{"formula": "gaseous LaCl3(NMe3)", "case": "name: trichloro(trimethylamine)lanthanum", "xc": "binary-encounter-Bethe (BEB) theory on G0W0 levels//ωB97X-D3(BJ)", "remark": "not checked against measurements", "electron-impact ionization rate coefficient (Maxwellian electrons, kT = 2 eV) [m³/s]": 6.5e-16, "electron-impact ionization rate coefficient (Maxwellian electrons, kT = 3 eV) [m³/s]": 5.7e-15, "electron-impact ionization rate coefficient (Maxwellian electrons, kT = 5 eV) [m³/s]": 3.8e-14, "electron-impact ionization rate coefficient (Maxwellian electrons, kT = 10 eV) [m³/s]": 1.9e-13}